## KMo2O5 (space group Immm)
r²SCANh results
remark: the magnetic order is undecided
largest atomic moment: 0.31 μB
magnetisation: 0.08 T
lead of parallel spins over the best other order: 5 meV per magnetic atom